Al24GeSi5O48 (P2/m, #10) | r2SCAN meta-GGA | mean atomic volume 9.6 Å3/atom
Hf9PdZn3Pb (P4mm) | r2SCAN+rVV10 | mean atomic volume 19.8 Å3/atom